trigonal dititanium carbide in No. 166, (0001) surface plane
functional: r2SCAN meta-GGA
surface energy: 1.97 J/m2